r2SCAN on HSE06 geometries gives the N_O–Mg_Hf complex in ferroelectric orthorhombic HfO2 (charge +2, spin 1/2, on the O site with 3 Hf at a mean 2.10 Å, about C1 symmetry, nucleus: Hf with 7 O at 2.08 to 2.28 Å, 3.02 Å from the atom with the most spin) (remark: the electron may be partly the host's own; the isotropic part lacks core polarization) an isotropic hyperfine coupling constant of ¹⁷⁷Hf of 34.6 MHz and a dipolar ¹⁷⁷Hf hyperfine coupling constant T (A∥ = a_iso + 2T) of 3.16 MHz.